{"formula": "Al3 Co2 Fe1", "sg": "P4/mmm", "case": "(110)-oriented surface, 6.0 Å film", "xc": "r²SCAN", "N(E) within ~0.2 eV of E_F [states/eV per atom]": 0.474, "spin polarisation near the Fermi level [%]": -12.91, "maximum atom-resolved spin moment [μB]": 2.572}
{"formula": "VTe2H", "sg": "R3m", "case": "Nb substituting for V, 1 in 13", "xc": "r2SCAN+D3(BJ)", "cell parameter a [Å]": 3.449, "unit-cell edge length c [Å]": 21.77, "mean dopant–neighbour distance over the 3 closest atoms [Å]": 2.030, "ΔV/V (per-atom volumes) [%]": 0.827}
{"formula": "Ge2 La1 Mn1 Ti1", "sg": "I-4m2", "case": "(100)-oriented surface, 4.1 Å film", "xc": "GGA-PBEsol", "remark": "doubtful", "E_surf [J/m^2]": 1.6}
{"formula": "Ta2Al", "sg": "I4/mcm", "case": "(101) surface, 17.8 Å film", "xc": "r2SCAN+SOC", "E_surf [J/m^2]": 2.6}